| formula | case | theory | result |
|---|---|---|---|
| gaseous Ag(NH3)⁻ | singlet, in loosely held pieces, anion of: amminesilver | ωB97X-D3(BJ) | silver–nitrogen distance 3.709 Å |
| gaseous Ag(NEtMe) | - | PBE0-D3(BJ) | Ag-N internuclear separation (center-ligand) 2.069 Å; intrinsic atomic orbital charge on the central Ag 0.43 e; atoms-in-molecules (AIM) charge of the central Ag atom 0.39 e |
| gaseous Ag(NEt2) | - | PBE0-D3(BJ) | Ag-N internuclear separation (center-ligand) 2.076 Å; intrinsic atomic orbital charge on the central Ag 0.44 e; atoms-in-molecules (AIM) charge of the central Ag atom 0.39 e |
| gaseous Ag(NH3)⁺ | singlet, cation of: amminesilver | ωB97X-D3(BJ) | silver–nitrogen distance 2.198 Å |